1. amorphous indium-gallium oxide (1:5 In:Ga), Ga atom (bonded to 4 O and 1 H; to 5 O without the defect; 1.75 Å from the defect) at an O vacancy holding one H (charge -1; as H on metal; the missing O was bonded to 3 Ga; nearest metals Ga at 1.7 Å, Ga at 1.8 Å, Ga at 2.2 Å, In at 3.2 Å and Ga at 3.4 Å): r²SCAN (remark: not checked against measurements; a learned potential made the glass; metals trap two of the electrons, and in HSE06 such forms are almost never as stable as charge +1; without the cell's charged background, about 0.2 eV higher per unit of positive charge; with the core hole its sign may differ) initial-state Ga 1s binding-energy shift (relative to its element's mean in the defect-free film) -0.06 eV, initial-state Ga 1s binding-energy shift (relative to the same atom without the defect) -0.09 eV
2. amorphous indium-gallium oxide (3:1 In:Ga), Ga atom (bonded to 4 O; 3.81 Å from the defect) at an O vacancy (charge +2; the missing O was bonded to 3 In and 1 Ga; nearest metals In at 2.2 Å, Ga at 2.2 Å, In at 2.3 Å, In at 2.5 Å and In at 3.3 Å): r²SCAN (remark: not checked against measurements; a learned potential made the glass; the structure isn't a minimum in HSE06; without the cell's charged background, about 0.2 eV higher per unit of positive charge; with the core hole its sign may differ) initial-state Ga 1s binding-energy shift (relative to its element's mean in the defect-free film) -0.06 eV, initial-state Ga 1s binding-energy shift (relative to the same atom without the defect) 0.00 eV
3. amorphous Ga2O3, Ga atom (bonded to 4 O; 3.06 Å from the defect) at an O vacancy (charge +2; the missing O was bonded to 3 Ga; nearest metals Ga at 1.8 Å, Ga at 2.5 Å, Ga at 2.5 Å, Ga at 2.5 Å and Ga at 3.1 Å): r²SCAN (remark: not checked against measurements; a learned potential made the glass; includes a lasting rearrangement of the glass; without the cell's charged background, about 0.2 eV higher per unit of positive charge; with the core hole its sign may differ) initial-state Ga 1s binding-energy shift (relative to its element's mean in the defect-free film) 0.39 eV, initial-state Ga 1s binding-energy shift (relative to the same atom without the defect) 0.18 eV
4. amorphous mixed oxide of indium, gallium and zinc in the atomic proportions 1:4:1, Ga atom (bonded to 4 O; 2.89 Å from the defect) at an O vacancy with one H 2.6 Å away (charge -1; as H on metal; the missing O was bonded to 1 In and 2 Ga; the metals nearest to the vacant site are Ga at 1.4 Å, In at 1.9 Å, Ga at 2.1 Å, Zn at 3.1 Å and Ga at 3.4 Å): r²SCAN (remark: not checked against measurements; a learned potential made the glass; metals trap two of the electrons, and in HSE06 such forms are almost never as stable as charge +1; without the cell's charged background, about 0.2 eV higher per unit of positive charge; with the core hole its sign may differ) initial-state Ga 1s binding-energy shift (relative to its element's mean in the defect-free film) -0.08 eV, initial-state Ga 1s binding-energy shift (relative to the same atom without the defect) -0.05 eV
5. amorphous Ga-Zn oxide (Ga:Zn = 2:1), Ga atom (neighbours O at 1.82, 1.85, 1.86 and 1.86 Å; nearest metal Ga at 2.94 Å; 3.04 Å from the defect) at interstitial H (charge +1; as a hydroxyl; nearest metals Zn at 2.4 Å, Zn at 2.5 Å, Ga at 2.6 Å, Zn at 2.7 Å and Ga at 3.0 Å): r²SCAN (remark: not checked against measurements; a learned potential made the glass; includes a lasting rearrangement of the glass; without the cell's charged background, about 0.2 eV higher per unit of positive charge; with the core hole its sign may differ) initial-state Ga 1s binding-energy shift (relative to its element's mean in the defect-free film) -0.21 eV, initial-state Ga 1s binding-energy shift (relative to the same atom without the defect) -0.28 eV
6. amorphous mixed oxide of indium, gallium and zinc in the atomic proportions 3:2:1, Ga atom (bonded to 5 O; 3.94 Å from the defect) at interstitial H (charge -1; as H on metal; nearest metals In at 1.8 Å, Ga at 1.9 Å, Ga at 2.3 Å, In at 2.6 Å and Ga at 3.7 Å): r²SCAN (remark: not checked against measurements; a learned potential made the glass; usually not the lowest form at this charge; includes a lasting rearrangement of the glass; without the cell's charged background, about 0.2 eV higher per unit of positive charge; with the core hole its sign may differ) initial-state Ga 1s binding-energy shift (relative to its element's mean in the defect-free film) -0.37 eV, initial-state Ga 1s binding-energy shift (relative to the same atom without the defect) 0.11 eV
7. amorphous In-Ga oxide (In:Ga = 1:1), Ga atom (bonded to 4 O; 3.59 Å from the defect) at an O vacancy with one H 2.5 Å away (charge -1; as H on metal; the missing O was bonded to 3 In; the metals nearest to the vacant site are In at 1.6 Å, In at 1.9 Å, In at 2.2 Å, Ga at 3.2 Å and In at 3.5 Å): r²SCAN (remark: not checked against measurements; a learned potential made the glass; metals trap two of the electrons, and in HSE06 such forms are almost never as stable as charge +1; without the cell's charged background, about 0.2 eV higher per unit of positive charge; with the core hole its sign may differ) initial-state Ga 1s binding-energy shift (relative to its element's mean in the defect-free film) 0.05 eV, initial-state Ga 1s binding-energy shift (relative to the same atom without the defect) 0.04 eV
8. amorphous gallium-zinc oxide (5:1 Ga:Zn), Ga atom (bonded to 5 O; 3.93 Å from the defect) at interstitial H (charge +1; as a hydroxyl; nearest metals Ga at 2.5 Å, Ga at 2.5 Å, Ga at 2.8 Å, Zn at 3.1 Å and Zn at 3.3 Å): r²SCAN (remark: not checked against measurements; a learned potential made the glass; without the cell's charged background, about 0.2 eV higher per unit of positive charge; with the core hole its sign may differ) initial-state Ga 1s binding-energy shift (relative to its element's mean in the defect-free film) -0.08 eV, initial-state Ga 1s binding-energy shift (relative to the same atom without the defect) 0.04 eV
9. amorphous gallium-zinc oxide (1:1 Ga:Zn), Ga atom (bonded to 4 O; 3.11 Å from the defect) at an O vacancy (charge 0; the missing O was bonded to 2 Ga and 1 Zn; nearest metals Ga at 1.2 Å, Ga at 1.7 Å, Zn at 2.7 Å, Ga at 3.1 Å and Zn at 3.3 Å): r²SCAN (remark: not checked against measurements; a learned potential made the glass; with the core hole its sign may differ) initial-state Ga 1s binding-energy shift (relative to its element's mean in the defect-free film) 0.44 eV, initial-state Ga 1s binding-energy shift (relative to the same atom without the defect) 0.01 eV
10. amorphous In-Ga oxide (In:Ga = 2:1), Ga atom (bonded to 5 O; 3.73 Å from the defect) at interstitial H (charge -1; as a hydroxyl; nearest metals Ga at 2.5 Å, In at 2.6 Å, In at 2.7 Å, Ga at 2.8 Å and In at 3.5 Å): r²SCAN (remark: not checked against measurements; a learned potential made the glass; it may ionize in a larger cell; metals trap two of the electrons, and in HSE06 such forms are almost never as stable as charge +1; without the cell's charged background, about 0.2 eV higher per unit of positive charge; with the core hole its sign may differ) initial-state Ga 1s binding-energy shift (relative to its element's mean in the defect-free film) 0.11 eV, initial-state Ga 1s binding-energy shift (relative to the same atom without the defect) -0.06 eV
11. amorphous mixed oxide of indium, gallium and zinc in the atomic proportions 1:2:1, Ga atom (neighbours O at 1.90, 1.92, 1.99 and 2.01 Å; H at 1.63 Å; nearest metal Ga at 2.84 Å; 1.63 Å from the defect) at interstitial H (charge -1; as H on metal; nearest metals Ga at 1.6 Å, Ga at 1.8 Å, Ga at 2.8 Å, In at 3.0 Å and Ga at 3.2 Å): r²SCAN (remark: not checked against measurements; a learned potential made the glass; usually not the lowest form at this charge; without the cell's charged background, about 0.2 eV higher per unit of positive charge; with the core hole its sign may differ) initial-state Ga 1s binding-energy shift (relative to its element's mean in the defect-free film) -0.36 eV, initial-state Ga 1s binding-energy shift (relative to the same atom without the defect) -0.41 eV
12. amorphous mixed oxide of indium, gallium and zinc in the atomic proportions 3:1:1, Ga atom (bonded to 4 O and 1 H; to 4 O without the defect; 2.04 Å from the defect) at an O vacancy with one H 2.8 Å away (charge -1; as H on metal; the missing O was bonded to 3 In; the metals nearest to the vacant site are In at 1.6 Å, In at 1.8 Å, In at 2.3 Å, In at 3.2 Å and Ga at 3.6 Å): r²SCAN (remark: not checked against measurements; a learned potential made the glass; it may ionize in a larger cell; metals trap two of the electrons, and in HSE06 such forms are almost never as stable as charge +1; without the cell's charged background, about 0.2 eV higher per unit of positive charge; with the core hole its sign may differ) initial-state Ga 1s binding-energy shift (relative to its element's mean in the defect-free film) -0.03 eV, initial-state Ga 1s binding-energy shift (relative to the same atom without the defect) -0.15 eV